Simulation summary

With PBEsol, we obtain for Zr substituting for Cr in L12 CrPt3 in Pm-3m (1 in 8) an energy of substitution of -2.9 eV. With SCAN+rVV10, we obtain for an indium atom occupying a magnesium lattice site in hexagonal Mg₃Pt₃Al₂ in No. 193 (1 in 12) a near-Fermi-level density of states (DOS, window half-width ≈ 0.4 eV) of 0.331 states/eV per atom. Calculations on tetragonal Rb₂PdI₆ in No. 87 with SevenNet-0 (machine-learned potential) (remark: doubtful) yield a softest optical mode frequency at q = 0 (negative if unstable) of 16.30 cm-1. With PBEsol+DMFT, we obtain for a sheet of orthorhombic PdGeS₃ in No. 36 (3 layers) a largest screened d-shell local moment in the paramagnetic phase of 0.027 μ_B and a largest instantaneous d-electron local moment of 0.839 μ_B. With MACE-MPA-0 (machine-learned potential), we obtain for a phosphorus atom occupying a selenium lattice site (site 2 of 3) in monoclinic Mg₂Pb₅S₄Se₃ in No. 8 (1 in 9) an energy of substitution of 1.7 eV. Calculations on a manganese atom occupying a niobium lattice site in trigonal Nb₂C in No. 164 (1 in 18) with LDA (remark: doubtful) yield a total spin moment per cell of 1.474 μ_B. With HSE06+D3(BJ), we obtain for a sheet of Cu2MoBr6 in R-3 (2 layers) a largest single-site spin moment (m_max) of 1.755 μ_B. Calculations on the (100) surface of tetragonal Y₂NBi in No. 129 (11.3 Å film) with PBEsol yield an E_vac − EF of 3.3 eV.